Computed values

- ordered In0.5Ga0.5F3 [R-3, no. 148], (11-20) facet, 12.9 Å film: HSE06 calculated Eg^dir 5.432 eV
- Au2 Pd1 [R-3m, no. 166], (11-20) facet, 4.3 Å film: HSE06 calculated bandgap energy 0.00 eV
- Nb1 Rh1 Ta1 Ti1 [F-43m, no. 216]: MACE-MPA-0 (machine-learned potential) volume per atom 16.5 Å3/atom
- Sr2NH [R-3m], neutral Cu interstitial, 28-atom cell, from the pure elements: PBEsol defect formation enthalpy ΔHf 2.73 eV
- In3 Ni2 [P-3m1, no. 164], zirconium substituting for indium (Zr_In) (11-fold site), 1 in 27: r2SCAN (remark: doubtful: the k-mesh, or the interpolation on it, may be too coarse) lattice parameter along the a axis 4.392 angstrom, c-axis lattice parameter 5.287 angstrom
- WNiIrCo [Ama2]: PBEsol volume per atom 12.5 Å3/atom
- Ca1 Pd12 Sn3 [P4/mmm, no. 123], antimony substituting for tin (Sb_Sn) (site 2 of 2), 1 in 6: PBEsol substitution energy E_sub 0.33 eV
- Al5 As2 P2 Sb1 [R3m, no. 160], silicon substituting for phosphorus (Si_P) (site 1 of 2), 1 in 8: PBEsol (remark: doubtful: the moment doesn't fit the electron count, so bands are partly filled on this k-mesh) net spin magnetisation per cell 0.555 Bohr magnetons, highest spin magnetic moment among all atomic sites 0.056 Bohr magnetons
- Ca2Au2AsSb [P3m1], neutral Sb vacancy, 24-atom cell, from the pure elements: HSE06 (remark: doubtful: it includes the strain energy of another functional's geometry) defect formation enthalpy ΔHf 1.20 eV
- Nb1 Se8 Sn2 Zr1 [Pm, no. 6]: HSE06+D3(BJ) (remark: doubtful: it includes the strain energy of another functional's geometry) E_form -0.75 eV atom⁻¹
- Mo1 V3 [Cmcm, no. 63], (110) facet, 14.6 Å film: HSEsol (remark: doubtful: it includes the strain energy of another functional's geometry) γ_surf 3.16 J m-2
- Rh1 Ru1 Ti1 Zn1, (110) slab, about 9 Å thick, with Ir for the outermost Rh: vdW-DF-cx workfunction 4.41 eV
- BiAlO3, (100) film, about 8 Å thick (on the ordered crystal's own axes), with Y for the outermost Bi: r2SCAN calculated Eg^dir 3.276 eV
- RbFeSe2 [C2/c], neutral Rb vacancy, 32-atom cell: r2SCAN (remark: doubtful: the moment doesn't fit the electron count, so bands are partly filled on this k-mesh) net spin magnetisation per cell 0.547 Bohr magnetons, highest spin magnetic moment among all atomic sites 3.411 Bohr magnetons
- B4P2AsSb [R3m], (11-20) surface, 6.7 Å film: r2SCAN E_vac − E_CBM 4.77 eV
- L11 PtCu [R-3m, no. 166]: HISS D(E) averaged from about 0.4 eV below to about 0.4 eV above EF 0.342 states/eV per atom
- Ag1 C1 N1 O1 [R-3, no. 148], gallium substituting for silver (Ga_Ag), 1 in 6: r2SCAN (remark: doubtful: the cell isn't fully relaxed) substitution energy E_sub 0.37 eV
- quadruple perovskite EuCu3Mn4O12, vanadium substituting for manganese, 1 in 8: PBEsol (remark: not the ground state) D(E) averaged from about 0.4 eV below to about 0.4 eV above EF 0.586 states/eV per atom, spin polarisation near the Fermi level 60.93 %, net spin magnetisation per cell 28.74 Bohr magnetons, highest spin magnetic moment among all atomic sites 6.265 Bohr magnetons
- Al2 Cu4 Ti1 Zn1 [P4/mmm, no. 123], gold substituting for zinc (Au_Zn), 1 in 4: r2SCAN D(E) averaged from about 0.4 eV below to about 0.4 eV above EF 0.403 states/eV per atom
- Al3 Zr1 [C2/m, no. 12], neutral zirconium antisite on the aluminum site (Zr_Al) (site 3 of 3), 32-atom cell, Al-rich: r2SCAN defect formation enthalpy ΔHf 2.79 eV
- V2WTa2C5 [R3m]: r2SCAN D(E) averaged from about 0.4 eV below to about 0.4 eV above EF 0.458 states/eV per atom
- H1 O1 Sc1 Se1 [P2_1/m, no. 11]: B3PW91 calculated bandgap energy 2.74 eV
- Ag1 Pt2 Se3 [P-3m1, no. 164]: LDA (remark: doubtful: it includes the strain energy of another functional's geometry) E_form -0.26 eV atom⁻¹
- ordered ZnS0.25Te0.75 [P1, no. 1], neutral sulfur vacancy defect (Vac_S), 32-atom cell, from the pure elements: r²SCAN+D3(BJ) defect formation enthalpy ΔHf 3.87 eV
- Cr3 Cs2 Rb1 Se6 [Cm, no. 8]: r²SCAN+rVV10 E_form -1.09 eV atom⁻¹
- Bi4 Sc5 Se1, (001) slab, about 15 Å thick (on the ordered crystal's own axes), with In for the outermost Bi: PBEsol mean nearest-neighbour distance 2.810 angstrom, thickness between the outermost atoms 12.54 angstrom, distance from a substituted site to the nearest host atom in the film 2.981 angstrom
- Co2 Pd1 Si2 [P4/mbm, no. 127]: LDA D(E) averaged from about 0.2 eV below to about 0.2 eV above EF 0.549 states/eV per atom
- ZrSi2 [Cmcm], Sc substituting for Zr, 25% Sc: r2SCAN (remark: doubtful: the average over energy may be far from the value at the Fermi level itself, and can even change the other way) D(E) averaged from about 0.4 eV below to about 0.4 eV above EF 0.184 states/eV per atom
- Ga1 Ni2 Ti2 [P4/mbm, no. 127]: SOGGA calculated bandgap energy 0.00 eV
- Cd3O2Cl2 [P21/c], (010) surface, 10.1 Å film: HSE06 γ_surf 0.52 J m-2
- Al3 Nb5 [I4/mcm, no. 140], (101) facet, 4.5 Å film: r²SCAN+D3(BJ)-ATM D(E) averaged from about 0.2 eV below to about 0.2 eV above EF 0.676 states/eV per atom
- Mg1 Rh8 Y3 [Cm, no. 8], neutral rhodium antisite on the yttrium site (Rh_Y) (next to 3 Mg, 12 Rh and 1 Y), 36-atom cell, from the pure elements: r2SCAN defect formation enthalpy ΔHf 3.15 eV